Computed values

At the B3LYP-D4/C-PCM with no outer waters level, [RuF6]³⁻(aq) (oct., spin mult. 2) shows an internuclear distance of the Ru–F bond of 2.033 angstrom.

According to B3LYP-D4/C-PCM with no outer waters, aqueous [RuF(OH)5]²⁻ (octahedral, triplet) (remark: a species may have a lower form) has an internuclear distance of the Ru–F bond of 1.993 angstrom, a length of the shortest Ru–OH bond of 1.959 angstrom and a Ru–OH bond length (max) of 2.012 angstrom.